Simulation summary

BeO (#136), +1.5% uniaxial strain along [100] / HISS / calculated smallest direct gap: 10.29 eV; vs observed: unstrained BeO (P63mc): band gap 10.6 eV
HgScAu₂Si₂ (#187), +1.5% biaxial strain in the (0001) plane / PET-OMAD-S (machine-learned potential) / energy relative to the unstrained cell: 4.966 meV/atom / mean in-plane stress, positive in tension: 2.770 GPa
Ba2IrZnN (P4/mmm), +2% uniaxial strain along [110] / hybrid DFT (HSE06) / calculated band gap: 0.00 eV
PtAgCu₃ (#8) / DFT (PBEsol) / volume: 13.3 Å³/atom
Bi₃GaSe₆ (#160), on the lattice of Bi3InSe6 / HSE06+D3(BJ) / calculated band gap: 0.61 eV
Ba₂NiPdO₆ (#156) / DFT (r2SCAN) (remark: doubtful) / mean electronic relative permittivity: 5.447 / long-wavelength refractive index (mean over directions): 2.334
In3GaP3As (Pm), at 4 GPa / hybrid DFT (HSE06) (remark: without LO-TO splitting) / top optical phonon: 376 cm-1
Ge2ZrTiO8 (Imm2), on the lattice of Hf2ZrTiO8 / AM05 / calculated smallest direct gap: 0.941 eV